Calculated properties

Crystal	Space group	Theory	Result
hexagonal TlAgS	P-6m2	MACE-MPA-0 (machine-learned potential)	isotropic shear modulus μ (Hill approximation) 7.64 GPa; Hill Young's modulus EH 21.48 GPa; Poisson's ratio from the Hill-averaged bulk and shear moduli 0.406; longitudinal sound velocity vl (polycrystalline) 2.557 km s⁻¹; transverse acoustic velocity vT in polycrystalline form 1.016 km s⁻¹; θD from the mean sound velocity 116.1 K
rhombohedral Y2NiGeO6	R-3	r²SCAN+rVV10	computed bandgap 2.71 eV
trigonal AlNbN2	P3m1	DFT-HSE06	ΔEf -0.89 eV atom⁻¹
tetragonal Ca2LiNS	P4/mmm	LAK	ΔEf -1.36 eV atom⁻¹